Crystal & Space group & Case & Theory & Computed E$_{gap}$ [eV] \\
\hline
barium hexafluorotitanate & #166 & (11$\bar{2}$0)-oriented surface, 14.8 Å slab & vdW-DF-cx & 4.63 \\